Calculated properties

GGA-PBEsol gives LuV₄Cu₃O₁₂ (space group Im3̄, no. 204) (remark: doubtful) a formation energy of -2.1 eV per atom.
Measurements on LaAlO3 (R-3c) find a formation enthalpy of -1801.6 kJ/mol (perovskite, 298 K). HSE gives rhombohedral LaAlO3 (space group R-3c) a formation energy of -3.5 eV per atom.
PET-OMat-S (machine-learned potential) predicts that IrMgIn₃ (space group Pm3̄m, no. 221) has a formation energy of 0.0 eV per atom.
HSE predicts that MgCo4Zn3 (space group P4/mmm) has a formation energy of -0.1 eV per atom.
MACE-MPA-0 (machine-learned potential) predicts that Hf₆CrSn₂ (space group P6̄2m, no. 189) has a formation energy of -0.3 eV per atom.
SevenNet-l3i5 (machine-learned potential) gives PbSeS (space group P4/mbm) a formation energy of -0.3 eV per atom.
GGA-PBEsol gives Au₉CuNi₂ (space group Cmmm, no. 65) a formation energy of 0.0 eV per atom.
r²SCAN predicts that Ga₂AlN₃ (space group Cm, no. 8) (Cm order with 44% unlike pairs) has a formation energy of -1.0 eV per atom.
r²SCAN gives MoAg (space group Pm3̄m, no. 221) a formation energy of 1.0 eV per atom.
GGA-PBEsol predicts that MgHg₃S₂Se₂ (space group Fmm2, no. 42) has a formation energy of -0.5 eV per atom.
PET-OMat-S (machine-learned potential) gives Nb₂Ru (space group P3̄m1, no. 164) a formation energy of -0.2 eV per atom.
r²SCAN predicts that SnGe₃S₂Te₂ (space group R3̄m, no. 166) has a formation energy of -0.1 eV per atom.
MACE-MPA-0 (machine-learned potential) predicts that LuGeSi (space group Cmcm) has a formation energy of -0.6 eV per atom.
LAK gives Mn₆Al₂O (space group P3̄m1, no. 164) (remark: doubtful: it includes the strain energy of another functional's geometry) a formation energy of -0.4 eV per atom.
r²SCAN predicts that Mg₂NiO₄ (space group Cmmm, no. 65) has a formation energy of -2.2 eV per atom.
HSE predicts that Zn₂CdO₃ (space group Cmc2₁, no. 36) has a formation energy of -1.4 eV per atom.
GGA-PBEsol gives Ta₄V₆SnSi (space group P3̄m1, no. 164) a formation energy of -0.2 eV per atom.
MS0 gives ordered In₀.₂₅Ga₀.₇₅S (space group R3m, no. 160) (remark: doubtful: it includes the strain energy of another functional's geometry) a formation energy of -0.6 eV per atom.
r2SCAN-L predicts that Mn₃Ni₂IrSi₆ (space group C2/m, no. 12) has a formation energy of -0.2 eV per atom.
r²SCAN gives Nb4Ag3Au5 (space group I4mm) a formation energy of -0.1 eV per atom.
r²SCAN predicts that ZrFe₅B₂ (space group Immm, no. 71) (spins ferromagnetic) has a formation energy of -0.3 eV per atom.
r²SCAN gives BaSr3O4 (space group Cmmm) a formation energy of -2.9 eV per atom.
DFT-LDA gives YSc₃O₆ (space group R3̄, no. 148) a formation energy of -3.8 eV per atom.
GGA-PBEsol predicts that IrNi₃Co₆Al₂ (space group P3m1, no. 156) has a formation energy of -0.1 eV per atom.
DFT-LDA predicts that CrPt₆Bi (space group P4/mmm, no. 123) (remark: doubtful: it includes the strain energy of another functional's geometry) has a formation energy of 0.0 eV per atom.
r²SCAN gives MnPt₅ (space group Cmmm, no. 65) (remark: doubtful: it includes the strain energy of another functional's geometry) a formation energy of -0.3 eV per atom.
MACE-MPA-0 (machine-learned potential) gives MgHg₅Se₆ (space group R32, no. 155) a formation energy of -0.3 eV per atom.
rev-vdW-DF2 predicts that Ga₅H₉ (space group I4mm, no. 107) has a formation energy of 0.3 eV per atom.
TM predicts that Co₇Al (space group Fm3̄m, no. 225) (remark: doubtful: it includes the strain energy of another functional's geometry) has a formation energy of -0.1 eV per atom.
GGA-PBEsol gives YIn₃C₃ (space group P6₃/mmc, no. 194) a formation energy of 0.5 eV per atom.
HSE predicts that Sc3Ni2Zn (space group P4/mmm) (remark: doubtful: it includes the strain energy of another functional's geometry) has a formation energy of -0.5 eV per atom.
BEEF-vdW gives VSi (space group P2₁3, no. 198) a formation energy of -0.4 eV per atom.